DFT results

According to HSE, P21/c Hf0.5Zr0.5O2 with 3.12% of the cations replaced by Sr and 6.25% by Ta (zero external stress, random alloy modelled by one Zr15Hf14Ta2SrO64 SQS) has a mean static dielectric constant at fixed strain of 18.9, a smallest eigenvalue of the static ε_r tensor at zero strain change of 15.6, an intermediate principal value of the clamped static dielectric tensor of 19.7 and a highest principal component of the static clamped-strain permittivity of 21.5. At the r2SCAN+rVV10 with PBEsol's Born charges and ε∞ level, rutile TiO2:Zn (1 Zn_Ti + 1 Zn_i per 8 f.u.) (stress-free P1 phase, most stable arrangement tested, ideal rutile frame with a ≤ b, single-domain state at fixed strain and 0 K) (remark: this method missed its lab check; functionals give different forms of the rutile cell; a very soft mode makes the permittivity uncertain along one axis; functionals disagree over twofold along one direction; functionals disagree on whether it's polar; the cell is polar, so this may be a frozen ferroelectric's response; undoped rutile TiO2 comes out much too soft) shows an average static dielectric constant of 128, a static relative permittivity along the a axis of 157, a total (electronic + ionic) dielectric constant along b of 105 and a zero-frequency relative permittivity for E ∥ c of 122. According to GGA-PBEsol, Sr4Ti3O10:Ba (Ruddlesden-Popper structure, 4 Ba in place of Sr per 2 f.u.) (lowest arrangement found, stress-free, space group Fmm2, the ideal Ruddlesden-Popper cell's axes a ≤ b, single domain at 0 K and fixed strain) (remark: the same calculation in r2SCAN+rVV10 missed its lab check; functionals disagree over twofold along one direction; functionals disagree on whether it's polar; the cell is polar, so this may be a frozen ferroelectric's response) has an average static dielectric constant of 151, a static relative permittivity along the a axis of 203, a total (electronic + ionic) dielectric constant along b of 203 and a zero-frequency relative permittivity for E ∥ c of 46.9. According to GGA-PBEsol, Hf0.5Zr0.5O2 in the tetragonal P42/nmc phase with 3.12% anion-site C substitution and compensating vacancies on 3.12% of the O sites (zero external stress, random alloy modelled by one Hf16Zr16C2O60 SQS) (remark: the same calculation in r2SCAN+rVV10 missed its lab check) has a mean static dielectric constant at fixed strain of 45.3, a smallest eigenvalue of the static ε_r tensor at zero strain change of 21.8, an intermediate principal value of the clamped static dielectric tensor of 51.3 and a highest principal component of the static clamped-strain permittivity of 62.8. According to r2SCAN+rVV10 with PBEsol's Born charges and ε∞, rutile TiO2 with 1 Y for Ti and 1 Sb for Ti in 16 formula units (lowest arrangement found, stress-free, space group Cm, the ideal rutile cell's axes a ≤ b, single domain at 0 K and fixed strain) (remark: this method missed its lab check; the rutile cell can't hold a distortion that may lower it; a very soft mode makes the permittivity uncertain along one axis; functionals disagree on how polar it is; the cell is polar, so this may be a frozen ferroelectric's response; undoped rutile TiO2 comes out much too soft) has an average static dielectric constant of 390, a static relative permittivity along the a axis of 453, a total (electronic + ionic) dielectric constant along b of 453 and a zero-frequency relative permittivity for E ∥ c of 262.